DFT results

r²SCAN predicts that AgInSe2 (space group R-3m) (+1.5% uniaxial strain along [1-100], other dimensions held) has a lowest optical phonon at the zone centre (negative if imaginary) of 20.06 cm⁻¹.
MACE-MPA-0 (machine-learned potential) predicts that Zr2CoSi2 (space group Immm) has a lowest optical phonon at the zone centre (negative if imaginary) of 140.7 cm⁻¹.
PET-OMat-S (machine-learned potential) gives Ag3NbS3Se (space group #160) a lowest optical phonon at the zone centre (negative if imaginary) of 45.63 cm⁻¹, a mean lattice thermal conductivity at 300 K of 2.097 W/(m K), a lattice thermal conductivity across the c axis at 300 K of 2.002 W/(m K), a lattice thermal conductivity along the c axis at 300 K of 2.287 W/(m K) and a mean lattice thermal conductivity at 300 K with a single isotope of each element of 2.104 W/(m K).
PET-OMat-S (machine-learned potential) predicts that SbNO (space group #9) (biaxial ε_∥ = +1%, (001) plane) has a lowest optical phonon at the zone centre (negative if imaginary) of 138.4 cm⁻¹.
PET-OMAD-S (machine-learned potential) predicts that CaRuZn2 (space group P4/mmm) has a lowest optical phonon at the zone centre (negative if imaginary) of 145.6 cm⁻¹.
r²SCAN predicts that YScAu2Ge2 (space group #156) (biaxial ε_∥ = -0.8%, (0001) plane) has a lowest optical phonon at the zone centre (negative if imaginary) of 69.31 cm⁻¹.
DFT-LDA predicts that LiVTe2 (space group #194) (biaxial ε_∥ = -1%, (0001) plane) has a lowest optical phonon at the zone centre (negative if imaginary) of 37.60 cm⁻¹.
GGA-PBEsol gives Mg2YNbO6 (space group #146) (in the Mg2ScNbO6 lattice) a lowest optical phonon at the zone centre (negative if imaginary) of 176.9 cm⁻¹, a mean electronic relative permittivity of 4.405, a long-wavelength refractive index (mean over directions) of 2.099 and a birefringence (extraordinary less ordinary index) of -0.050.